Computed values

1. CsAg2Te2 in Pnma: r²SCAN density 6.21 g/cm³, energy above competing phases 58 meV/atom, states at Fermi level 0.59 per eV per atom
2. Bi3Sc3Mo2Se10S3 in P312: HSE06+D3 net moment 0.00 μB/atom
3. InBaAsTe in P2₁/c: r2SCAN+rVV10 volume 33.5 Å³/atom
4. GaKO₂ in Pbca: HSE06 computed least direct gap 4.95 eV, density 3.83 g/cm³, energy above competing phases -132 meV/atom; vs experiment: density = 3.78 g/cm³
5. Hf₂CN in Fd3̄m: r²SCAN bulk modulus 264 GPa
6. (001)-oriented VTiMgO₄ surface in P4₁22: r²SCAN (remark: on (001), next to V) barrier to splitting gaseous CH4 in r2SCAN 0.88 eV, barrier to splitting adsorbed CH4 in r2SCAN 1.14 eV, transition-state energy for splitting CH4 in r2SCAN 0.88 eV
7. (112)-oriented NiMoB surface in Pnma, non-spin-polarized: r²SCAN surface energy 2.99 J/m2
8. (0001)-oriented Hf₃InS₆ surface in P3̄1m: r²SCAN surface energy 0.06 J/m2
9. ordered InSe₀.₅S₀.₅ in P6₃mc: the study of doping limits (r2SCAN+rVV10, against HSE06's band edges) p-type doping limit above the valence-band top -0.07 eV, n-type doping limit below the conduction-band bottom -0.79 eV
10. PdNb₂Se₆ in Cmc2₁: rev-vdW-DF2 net moment 0.00 μB/atom
11. Os₄Mn₅La₇O₂₄ in P1: r²SCAN volume 12.6 Å³/atom
12. AlBaC in R3̄m: r2SCAN+rVV10 density 3.57 g/cm³, energy above competing phases 117 meV/atom, cohesive energy 4.69 eV/atom, states at Fermi level 0.34 per eV per atom